DFT (PBEsol) gives chromium-site molybdenum (Mo_Cr) in CrCo2Ga (Fm-3m, #225) (site fraction 1/8) a density of states within about 0.4 eV of the Fermi level of 0.886 states/eV per atom, a spin polarisation near the Fermi level of 80.04 %, a net spin moment of the cell of 24.04 μB and a largest spin moment on one atom of 1.700 μB.

OFR2 predicts that gallium-site zinc (Zn_Ga) (site 2 of 2) in CaGa4O7 (C2/c, #15) (site fraction 1/8) has a net spin moment of the cell of 1 μB and a largest spin moment on one atom of 0.230 μB.

DFT (LDA) predicts that a neutral W vacancy (next to 3 Se and 3 Te) in W2SSe2Te (P3m1) (24-atom cell) has a largest spin moment on one atom of 0.011 μB.

DFT (PBEsol) gives a neutral palladium-on-nickel antisite defect (Pd_Ni) (6-fold site) in PdNi5Se8 (I-4m2, #119) (28-atom supercell) a density of states within about 0.4 eV of the Fermi level of 0.583 states/eV per atom.

hybrid DFT (HSE06) predicts that the (10-10) surface of Mg5In (R32) (9.5 Å film) has a work function of 3.54 eV.

r2SCAN+rVV10 gives the (100) surface of CrRu2 (C2/m) (18.5 Å film) a density of states within about 0.2 eV of the Fermi level of 0.998 states/eV per atom.

PET-OMat-S (machine-learned potential) predicts that Ti substituting for In in InGaAlSb3 (P2) (1 in 4) has a substitution energy of 0.82 eV.

DFT (PBEsol) gives iridium-site palladium (Pd_Ir) in Ca2IrNiO6 (C2/m, #12) (site fraction 1/4) a density of states within about 0.4 eV of the Fermi level of 0.514 states/eV per atom, a spin polarisation near the Fermi level of -15.27 %, a net spin moment of the cell of 2.95 μB and a largest spin moment on one atom of 0.757 μB.